Simulation summary

Q: What does r2SCAN give for substitutional mercury on the silicon site (Hg_{Si}) in α-quartz silica [P3221, #154] (in its lowest form at each charge) (remark: a doubtful state; depends on the cell's size; not checked against measurements)?
A: The algebraically smallest eigenvalue of Pij, the elastic dipole tensor, in the 0 charge state (positive if the crystal expands) is -7.8 eV, the intermediate eigenvalue of the elastic dipole tensor in charge state 0 (positive for lattice expansion) is 12.1 eV and the maximum eigenvalue of the elastic dipole tensor Pij for q = 0 (positive = expansive) is 22.7 eV.

Q: What does PBEsol on HSE06 geometries give for an oxygen self-interstitial (O_{i}) in o-hafnium oxide [Pca21, #29] (charge -1, spin 1/2, about C1 symmetry, nucleus: O with 1 O at 2.00 Å and 3 Hf at 2.06 to 2.32 Å, part of the defect, 2.0 Å from the atom with the most spin) (remark: this charge is never the stable one; the electron may be partly the host's own)?
A: The isotropic hyperfine interaction with the oxygen-17 nucleus is -64.0 MHz, the ¹⁷O anisotropic HFCC A_aniso (A∥ = A_iso + 2A_aniso) is -56.7 MHz, the ¹⁷O quadrupolar coupling constant CQ is -5.91 MHz and the net unpaired spin inside the atomic Voronoi polyhedron is 0.357 electrons.

Q: What does r2SCAN give for an O atom (bonded to 2 In and 2 Zn; 3.70 Å from the defect) at an O vacancy holding two H (charge +2; as one H on metal and a hydroxyl; the missing O was bonded to 2 In, 1 Ga and 1 Zn; nearest metals In at 2.0 Å, Zn at 2.1 Å, Ga at 2.3 Å, In at 2.8 Å and Zn at 3.2 Å) in a-InGaZnO4 (remark: such values missed their lab check; a learned potential made the glass)?
A: The ¹⁷O quadrupolar coupling constant C_Q is -3.07 MHz and the EFG asymmetry parameter η is 0.56.

Task: estimate the optB88-vdW//rev-vdW-DF2 result for the elementary step CH3CH2C(O)CHCCC* + O* → CH3CHC(O)CHCCC* + OH* on Ir(211) (remark: not checked against measurements).
Answer: surface reaction energy ΔE, each adsorbate in its own cell -0.02 eV

Q: What does r2SCAN give for substitutional silicon on the gallium site (Si_{Ga}) in CuAu-type InGaAs2 (In and Ga in alternate (001) planes (the real alloy is mostly random), charge +1, atom: As with 1 Si at 2.40 Å, 1 Ga at 2.53 Å and 2 In at 2.66 Å, 2.4 Å from the defect)?
A: The ground-state partial charge on arsenic from Bader analysis is -0.77 e and the Bader charge difference Δq of As (defective minus pristine crystal) is -0.08 e.

Q: What does harmonic transition-state theory on rev-vdW-DF2 give for the reaction Cu(dmap)* → Cu* + dmap* on Cu(111) (dmap: 1-dimethylamino-2-propoxide) (remark: this method missed its lab check on barriers)?
A: The log10 k_fwd (s⁻¹) at 200 °C is 7.0, the log10 k_fwd (s⁻¹) at 300 °C is 8.0, the log10 k_fwd (s⁻¹) at 400 °C is 8.8 and the log10 kb (s⁻¹ per site, unit coverages) at 300 °C is 10.6.

Q: What does r2SCAN+rVV10 give for the etch step *RuCl2 + *Cl → RuCl3(g) (the Ru is an adatom, and takes Cl from the terrace) on Ru(0001) with 1.0 Cl per nm² on its terrace (1.01 nm² cell) (remark: not checked against measurements)?
A: The E_rxn to the adsorbed product (lowest-energy configuration found) is 1.10 eV.

Task: estimate the HISS result for V_O in a-Ga-Zn-O (Ga:Zn = 1:2) (remark: a learned potential made the glass; leaves out levels buried in the valence band).
Answer: std. dev. over sites of the occupied defect KS level, charge 0 0.40 eV